DFT results

compound  case  method  remark  result
second transition state for Si–O bond cleavage by aqueous F⁻ in the SiO2 cluster model Si(OH)2F-OSiH3  4 further explicit waters, etchant at 1 mol/L, associative path; at this point: Si-O breaks  B3LYP-D4/C-PCM  -  length of the Si–O bond to the leaving group 2.614 Å; imaginary frequency (absolute value) 105 cm-1
the aqueous cleavage of the Si-O bond of Si(OH)3-OH by acid hydrolysis with H3O⁺  1 further explicit water, etchant at 1 mol/L, associative path  r²SCAN-D4/SMD//B3LYP-D4  this method missed its lab check; with so few waters the barrier may be far off  Gibbs free energy barrier at 25 °C (largest rise from the reactants or any preceding minimum) 60.2 kJ/mol; decadic logarithm of the Eyring–Polanyi rate per bond in s⁻¹ at 25 °C with etchant at 1 mol dm⁻³ 2.3
amorphous In-Ga oxide (In:Ga = 3:1)  In atom (with a share of the trapped electrons; neighbours O at 2.12, 2.18, 2.19, 2.22 and 2.29 Å; nearest metal In at 3.07 Å; 2.4 Å from the defect) at an O vacancy (charge 0; the missing O was bonded to 4 In; nearest metals In at 1.7 Å, In at 2.2 Å, In at 2.4 Å, In at 2.8 Å and In at 3.3 Å)  r2SCAN meta-GGA  such values missed their lab check, which had only other elements; a learned potential made the glass; it may ionize in a larger cell  ¹¹⁵In quadrupole coupling C_Q (eQV_zz/h) 95 MHz; quadrupolar asymmetry parameter ηQ 0.53
bare w-ZnO(10-10)  ordered monolayer of the amine C8H19N (R-NH2 → RNH2*, R = octyl), areal density 4.47 nm⁻², 3-molecule supercell  BEEF-vdW on rev-vdW-DF2 geometries  this kind of calculation missed its lab check; such changes were mostly too negative  change in work function after coating, taken as the vacuum-level step with band bending neglected -2.57 eV